First-principles data

1. tetragonal Pt₂PdSc [P4/mmm]: r2SCAN plasma energy 4.8 eV, root mean square Fermi speed 0.43 ×10⁶ m/s, states of both spins at Fermi level 0.76 per eV per atom, electron phonon coupling lambda 0.31, transport electron phonon coupling 0.33, phonon energy below which half of the transport coupling lies 13 meV
2. tetragonal AlAg₃Y₄ [P4/mmm]: r2SCAN plasma energy 3.7 eV, root mean square Fermi speed 0.44 ×10⁶ m/s, states of both spins at Fermi level 0.66 per eV per atom, electron phonon coupling lambda 0.47, transport electron phonon coupling 0.51, phonon energy below which half of the transport coupling lies 7.9 meV
3. CaZn4 [I4/mmm]: r2SCAN plasma energy 7.4 eV, root mean square Fermi speed 0.90 ×10⁶ m/s, states of both spins at Fermi level 0.47 per eV per atom, electron phonon coupling lambda 0.57, transport electron phonon coupling 0.57, phonon energy below which half of the transport coupling lies 10 meV
4. tetragonal In₂AgCuPd₂Zr₂ [P4̄m2]: r2SCAN plasma energy 3.7 eV, root mean square Fermi speed 0.50 ×10⁶ m/s, coupling weighted logarithmic mean phonon energy 9.7 meV, coupling weighted root mean square phonon energy 12 meV, lambda times mean square phonon energy 55 meV², phonon energy below which half of lambda lies 9.1 meV
5. orthorhombic dimolybdenum carbide: r2SCAN plasma energy (a) 4.9 eV, plasma energy (b) 4.1 eV, plasma energy (c) 5.0 eV
6. rhombohedral Al₃ZnSc₄ [R3̄m]: r2SCAN plasma energy (a) 3.5 eV, plasma energy (c) 3.4 eV
7. rhombohedral GaRh₃Y₂ [R3̄m]: r2SCAN plasma energy 3.9 eV, root mean square Fermi speed 0.48 ×10⁶ m/s, states of both spins at Fermi level 0.44 per eV per atom, electron phonon coupling lambda 0.34, transport electron phonon coupling 0.34, phonon energy below which half of the transport coupling lies 13 meV
8. rhombohedral Zn₇Nb₆ [R3̄m]: r2SCAN plasma energy 2.3 eV, root mean square Fermi speed 0.33 ×10⁶ m/s, states of both spins at Fermi level 0.27 per eV per atom, electron phonon coupling lambda 0.21, transport electron phonon coupling 0.21, phonon energy below which half of the transport coupling lies 20 meV
9. B19 MoIr [Pmma]: PBEsol + spin-orbit coupling plasma energy (a) 6.3 eV, plasma energy (b) 6.8 eV, plasma energy (c) 6.1 eV
10. hexagonal In₃AuIr₂Y₃ [P6̄2m]: r2SCAN plasma energy 4.0 eV, root mean square Fermi speed 0.42 ×10⁶ m/s, coupling weighted logarithmic mean phonon energy 10 meV, coupling weighted root mean square phonon energy 12 meV, lambda times mean square phonon energy 97 meV², phonon energy below which half of lambda lies 11 meV
11. cubic SnV₆Sb [Pm3̄]: PBEsol + spin-orbit coupling plasma energy 2.8 eV, root mean square Fermi speed 0.23 ×10⁶ m/s, coupling weighted logarithmic mean phonon energy 18 meV, coupling weighted root mean square phonon energy 23 meV, lambda times mean square phonon energy 320 meV², phonon energy below which half of lambda lies 26 meV
12. hexagonal Ir₃GdB₂ [P6/mmm]: PBEsol plasma energy (carriers by spin, majority) 3.1 eV, states at Fermi level (carriers by spin, majority) 0.18 per eV per atom, electron phonon coupling lambda (carriers by spin, majority) 0.75, transport electron phonon coupling (carriers by spin, majority) 0.92, plasma energy (carriers by spin, minority) 3.0 eV, states at Fermi level (carriers by spin, minority) 0.17 per eV per atom
13. orthorhombic NiPrGe₂ [Cmcm]: r2SCAN plasma energy 4.5 eV, root mean square Fermi speed 0.59 ×10⁶ m/s, states of both spins at Fermi level 0.42 per eV per atom, electron phonon coupling lambda 0.40, transport electron phonon coupling 0.41, phonon energy below which half of the transport coupling lies 15 meV
14. CaMg2Au [Cmcm]: r2SCAN plasma energy (a) 5.2 eV, plasma energy (b) 3.9 eV, plasma energy (c) 4.9 eV
15. Co2TiGe [Fm-3m]: PBEsol plasma energy (carriers by spin, majority) 2.7 eV, states at Fermi level (carriers by spin, majority) 0.24 per eV per atom, electron phonon coupling lambda (carriers by spin, majority) 0.26, transport electron phonon coupling (carriers by spin, majority) 0.28
16. half-Heusler BiNiMg: r2SCAN plasma energy 5.7 eV, root mean square Fermi speed 0.72 ×10⁶ m/s, coupling weighted logarithmic mean phonon energy 14 meV, coupling weighted root mean square phonon energy 17 meV, lambda times mean square phonon energy 86 meV², phonon energy below which half of lambda lies 17 meV
17. L12 InZr₃: r2SCAN plasma energy 3.8 eV, root mean square Fermi speed 0.43 ×10⁶ m/s, states of both spins at Fermi level 0.66 per eV per atom, electron phonon coupling lambda 0.43, transport electron phonon coupling 0.43, phonon energy below which half of the transport coupling lies 16 meV
18. C14 Os₂Ce: PBEsol + spin-orbit coupling plasma energy 2.6 eV, root mean square Fermi speed 0.20 ×10⁶ m/s, coupling weighted logarithmic mean phonon energy 9.1 meV, coupling weighted root mean square phonon energy 12 meV, lambda times mean square phonon energy 82 meV², phonon energy below which half of lambda lies 9.9 meV
19. tetragonal Os₂PrSi₂ [I4/mmm]: r2SCAN plasma energy (a) 4.0 eV, plasma energy (c) 5.9 eV
20. hexagonal RuZr₆Te₂ [P6̄2m]: PBEsol + spin-orbit coupling plasma energy 3.4 eV, root mean square Fermi speed 0.35 ×10⁶ m/s, states of both spins at Fermi level 0.76 per eV per atom, electron phonon coupling lambda 0.57, transport electron phonon coupling 0.62, phonon energy below which half of the transport coupling lies 14 meV
21. orthorhombic InPdCa [Pnma]: r2SCAN plasma energy 4.4 eV, root mean square Fermi speed 0.61 ×10⁶ m/s, coupling weighted logarithmic mean phonon energy 11 meV, coupling weighted root mean square phonon energy 13 meV, lambda times mean square phonon energy 52 meV², phonon energy below which half of lambda lies 10 meV
22. tetragonal TiGeSb [P4/nmm]: PBEsol + spin-orbit coupling plasma energy 3.9 eV, root mean square Fermi speed 0.50 ×10⁶ m/s, coupling weighted logarithmic mean phonon energy 20 meV, coupling weighted root mean square phonon energy 23 meV, lambda times mean square phonon energy 150 meV², phonon energy below which half of lambda lies 19 meV
23. NaBa2O [Cmme]: r2SCAN plasma energy 2.4 eV, root mean square Fermi speed 0.46 ×10⁶ m/s, coupling weighted logarithmic mean phonon energy 8.4 meV, coupling weighted root mean square phonon energy 15 meV, lambda times mean square phonon energy 32 meV², phonon energy below which half of lambda lies 9.9 meV
24. hexagonal Re₂Sc [P6₃/mmc]: PBEsol + spin-orbit coupling plasma energy 3.7 eV, root mean square Fermi speed 0.36 ×10⁶ m/s, states of both spins at Fermi level 0.70 per eV per atom, electron phonon coupling lambda 0.51, transport electron phonon coupling 0.49, phonon energy below which half of the transport coupling lies 17 meV